Calculated properties

trigonal MoSeS (space group P-3m1), +3.6% (0001) biaxial strain by PBE+D3(BJ) => relative change in the (0001) interplanar spacing -1.294 %